Within LDA, a (11-20) slab of NaTiAsCl (space group R3m) (7.0 Å film) is found to have an EA of 3.3 eV.
Within r2SCAN, a neutral Ti vacancy (V_Ti) (site 2 of 4) in ordered TiSi0.875Ge0.125 (space group P2/m) (32-atom cell) is found to have an electronic density of states near the Fermi level (within about 0.4 eV) of 0.576 states/eV per atom.